Computed values

RuOI⁺ formation from gaseous RuOI₂⁺ by neutral loss of I; ωB97M-V//ωB97X-D3(BJ) (remark: not checked against measurements; a ground state's spin is unsure; spin-contaminated); D(0 K) 2.12 eV
the gas-phase dissociation ScCl3(CO)⁺ → ScCl3 + CO⁺; ωB97M-V//ωB97X-D3(BJ) (remark: not checked against measurements); D(0 K) 4.23 eV